{"formula": "SnHgCu2Te2Se2", "sg": "Fmm2", "xc": "r²SCAN+rVV10", "Re(ε) at 633 nm": 8.8, "imaginary part of the dielectric constant at a wavelength of 633 nm": 6.8}
{"formula": "Ga2PtPdCa", "sg": "P4/nmm", "xc": "DFT (r2SCAN)", "Re(ε) at 633 nm": -12, "imaginary part of the dielectric constant at a wavelength of 633 nm": 13}
{"formula": "Y5GeSe5", "sg": "C2/m", "xc": "r²SCAN+rVV10", "Re(ε) at 633 nm": 5.9, "imaginary part of the dielectric constant at a wavelength of 633 nm": 6.2}
{"formula": "ZnCu3", "sg": "Imm2", "xc": "DFT (r2SCAN)", "Re(ε) at 633 nm": -20, "imaginary part of the dielectric constant at a wavelength of 633 nm": 10}
{"formula": "Ba4Pt2Au", "sg": "I-42d", "xc": "DFT (r2SCAN)", "Re(ε) at 633 nm": -5.2, "imaginary part of the dielectric constant at a wavelength of 633 nm": 6.3}
{"formula": "PdRu2Zr3", "sg": "P4/mmm", "xc": "DFT (r2SCAN)", "Re(ε) at 633 nm": -1.1, "imaginary part of the dielectric constant at a wavelength of 633 nm": 19}
{"formula": "Al9Ni2", "sg": "P21/c", "xc": "DFT (r2SCAN)", "Re(ε) at 633 nm": -11, "imaginary part of the dielectric constant at a wavelength of 633 nm": 41}
{"formula": "SrPdCuP2", "sg": "I-4m2", "xc": "DFT (r2SCAN)", "Re(ε) at 633 nm": -0.20, "imaginary part of the dielectric constant at a wavelength of 633 nm": 16}
{"formula": "LaAg4Al", "sg": "Cmmm", "xc": "DFT (r2SCAN)", "Re(ε) at 633 nm": -9.7, "imaginary part of the dielectric constant at a wavelength of 633 nm": 11}
{"formula": "Fe5Ti6", "sg": "Immm", "xc": "DFT (r2SCAN)", "Re(ε) at 633 nm": 15, "imaginary part of the dielectric constant at a wavelength of 633 nm": 33}
{"formula": "Ni21W2B6", "sg": "Fm-3m", "xc": "DFT (r2SCAN)", "Re(ε) at 633 nm": -3.6, "imaginary part of the dielectric constant at a wavelength of 633 nm": 26}
{"formula": "Zn2Ag4Y3", "sg": "Amm2", "xc": "DFT (r2SCAN)", "Re(ε) at 633 nm": -0.36, "imaginary part of the dielectric constant at a wavelength of 633 nm": 18}